(110)-oriented B1 zinc oxide surface, 10.7 Å film / rigid-ion Morse (force field) / E<sub>surf</sub>: 1.94 J/m2
(110)-oriented RuNiGe<sub>2</sub> surface (space group P4/mmm, No. 123), 6.5 Å film / DFT-PBE / E<sub>surf</sub>: 0.75 J/m2
(11-20)-oriented ordered Cd<sub>0.5</sub>Zn<sub>0.5</sub>Te surface (space group P3m1, No. 156), 13.3 Å film / DFT-r2SCAN / E<sub>surf</sub>: 0.22 J/m2
(11-20)-oriented InB<sub>3</sub>P<sub>2</sub>Sb<sub>2</sub> surface (space group R3m, No. 160), 9.3 Å film / DFT-r2SCAN / E<sub>surf</sub>: 0.65 J/m2
(010)-oriented Co2Si-type dinickel germanide surface, 3.8 Å film / DFT-PBE / E<sub>surf</sub>: 1.51 J/m2
(11-20)-oriented LaBiS<sub>3</sub> surface (space group P3m1, No. 156), 6.9 Å film / LAK (remark: doubtful: it includes the strain energy of another functional's geometry) / E<sub>surf</sub>: 0.30 J/m2
HfNbCN (space group P4/mmm), (110) surface, 9.0 Å film / PET-OMAD-S (machine-learned potential) / E<sub>surf</sub>: 1.44 J/m2
In2PSb (space group R3m), (11-20) surface, 6.6 Å film / DFT-PBEsol / E<sub>surf</sub>: 0.51 J/m2
(010)-oriented CuAl<sub>3</sub> surface (space group C2/m, No. 12), 4.2 Å film / PET-OMat-S (machine-learned potential) / E<sub>surf</sub>: 1.09 J/m2
(110)-oriented c-boron phosphide surface, 6.4 Å film / LDA (VWN) (remark: doubtful: it includes the strain energy of another functional's geometry) / E<sub>surf</sub>: 2.38 J/m2
(110)-oriented Ta<sub>2</sub>V surface (space group I4/mmm, No. 139), 9.0 Å film / DFT-PBEsol / E<sub>surf</sub>: 2.58 J/m2
(11-20)-oriented ordered Ga<sub>0.4</sub>In<sub>0.6</sub>As surface (space group R3m, No. 160), 4.2 Å film / DFT-PBEsol / E<sub>surf</sub>: 0.46 J/m2
(10-10)-oriented hexagonal iron germanide surface, 14.3 Å film / DFT-PBE / E<sub>surf</sub>: 1.44 J/m2
(001)-oriented W<sub>2</sub>Mo surface (space group Fmmm, No. 69), 6.7 Å film / DFT-PBE (remark: doubtful: it includes the strain energy of another functional's geometry) / E<sub>surf</sub>: 3.27 J/m2
(0001)-oriented Li<sub>2</sub>AuP surface (space group P6<sub>3</sub>/mmc, No. 194), 11.7 Å film / DFT-PBE / E<sub>surf</sub>: 0.39 J/m2
(001)-oriented MoFe<sub>2</sub>B<sub>4</sub> surface (space group Immm, No. 71), 12.5 Å film / DFT-PBEsol / E<sub>surf</sub>: 2.74 J/m2
(10-11)-oriented β-quartz beryllium fluoride surface, 6.6 Å film / DFT-PBE (remark: doubtful: it includes the strain energy of another functional's geometry) / E<sub>surf</sub>: 0.65 J/m2
Au (space group Fm-3m), (110) surface, 13.3 Å film / EAM (force field) / E<sub>surf</sub>: 0.98 J/m2 [experiment: Au (Fm-3m): mean surface energy = 1.41 J/m² (at melting point, in vacuum, zero creep)]
BaLa2HfO6 (space group P21/c), (001) surface, 17.4 Å film / WC (remark: doubtful: it includes the strain energy of another functional's geometry) / E<sub>surf</sub>: 1.13 J/m2
(100)-oriented HPbOBr surface (space group Pnma, No. 62), 3.6 Å film / DFT-PBEsol / E<sub>surf</sub>: 0.30 J/m2
(100)-oriented AgCuIn<sub>4</sub> surface (space group I422, No. 97), 13.5 Å film / DFT-r2SCAN / E<sub>surf</sub>: 0.58 J/m2
(11-20)-oriented CoCu surface (space group P-6m2, No. 187), 3.7 Å film / optB86b-vdW (remark: doubtful: it includes the strain energy of another functional's geometry) / E<sub>surf</sub>: 2.28 J/m2
(0001)-oriented eta-TiNi<sub>3</sub> surface (space group P6<sub>3</sub>/mmc, No. 194), 6.2 Å film / MEAM (force field) / E<sub>surf</sub>: 2.10 J/m2
(11-20)-oriented TiTaC surface (space group P3m1, No. 156), 9.2 Å film / DFT-r2SCAN / E<sub>surf</sub>: 3.18 J/m2